| formula | system | functional | remark | result |
|---|---|---|---|---|
| In/P co-substituted anatase TiO2 with 1 In and 1 P on the Ti sublattice per 16 f.u. | Pm-symmetry configuration, lowest in energy of those found, stress σ = 0 | r2SCAN+rVV10 | not checked against measurements | mean bond length of Ti 1.938 Å; effective coordination number of Ti 5.7; mean bond length of In 2.098 Å; effective coordination number of In 4.8; mean bond length of P 1.554 Å; effective coordination number of P 4 |
| rutile cell of 16 TiO2 formula units with 2 Ti replaced with In and 1 O atom removed | space group P1, fully optimized lattice, most stable atomic arrangement found | r2SCAN+rVV10 | not checked against measurements; the rutile cell can't hold a distortion that may lower it | mean bond length of Ti 1.935 Å; shortest bond of Ti 1.767 Å; effective coordination number of Ti 5.5; largest displacement of Ti from its ideal site 0.42 Å; mean bond length of In 2.136 Å; shortest bond of In 2.105 Å |
| perovskite BaTiO3 with 1 Mg for Ti and 2 Nb for Ti in 8 formula units | lowest arrangement found, stress-free, space group Cm | r2SCAN+rVV10 | not checked against measurements | mean bond length of Ti 1.947 Å; shortest bond of Ti 1.838 Å; effective coordination number of Ti 5.1; largest displacement of Ti from its ideal site 0.21 Å; largest displacement of O from its ideal site 0.13 Å |
| boron- and fluorine-doped TiO2 anatase (1 B in place of titanium and 1 F in place of oxygen in 16 formula units) | space group P1, fully optimized lattice, most stable atomic arrangement found | r2SCAN+rVV10 | not checked against measurements | mean bond length of Ti 1.940 Å; shortest bond of Ti 1.797 Å; effective coordination number of Ti 5.8; largest displacement of Ti from its ideal site 0.15 Å; mean bond length of B 1.379 Å; shortest bond of B 1.366 Å |